{"formula": "W₂VN₃", "sg": "Pmn2₁", "xc": "DFT-PBE", "density of electronic states g(E) within roughly 0.4 eV on either side of the Fermi level [states/eV per atom]": 0.520}